{"formula": "CoS2Zn(112)", "sg": "P-4m2, No. 115", "xc": "DFT (PBEsol)", "surface energy [J/m²]": 0.71}
{"formula": "Co4FeGaMnSi(100)", "sg": "P4/mmm, No. 123", "xc": "r2SCAN meta-GGA", "surface energy [J/m²]": 2.32}